Calculated properties

crystal	case	method	remark	result
hydroxylated w-ZnO(0001) with a bridging OH coverage of 5.6 nm⁻²	N atom (in C7H19N2Sn; bonded to 2 C and Sn, and to Zn of the surface; one of 2 alike) of the adsorbed product of the step O-H* + Sn(iPr)(NMe2)3 → O-Sn(iPr)(NMe2)2* + HNMe2, coverage 0.92 per nm²	HSE06 ΔSCF on r2SCAN+rVV10 geometries	not checked against measurements; the slab has an unscreened polarization field; the product may have lower forms	core-level N 1s binding-energy shift (relative to N bonded to 2 C and Sn in gaseous Sn(iPr)(NMe2)3) -1.74 eV
1T-HfS2	Pt at an interstitial site (Pt_i), in the growth that favours it most, with chemical potentials relative to the elements of -0.26 eV for Pt	r2SCAN+rVV10 with HSE06 band edges	a lower state may be missing; not checked against measurements	formation energy with Fermi level at valence band top (charge +2) -0.23 eV; formation energy with Fermi level at valence band top (charge +1) 0.58 eV; formation energy with Fermi level at valence band top (charge 0) 1.08 eV; formation energy with Fermi level in mid gap 1.08 eV